Computed values

formula	system	functional	shortest bond length Hf-N [Å]	longest bond length Hf-N [Å]	shortest bond length Hf-Co (to the surface) [Å]	longest bond length Hf-Co (to the surface) [Å]	height above the adsorbate-free surface's top heavy atom [Å]
uncovered (111) face of CoSi2 with a terminal silicon–cobalt–silicon trilayer	Hf atom (bonded to 4 N, and to 3 Co of the surface) of intact adsorbed Hf(NMe2)4, surface concentration Γ = 0.91 nm⁻²	r2SCAN+rVV10	2.08	2.29	3.20	3.26	1.8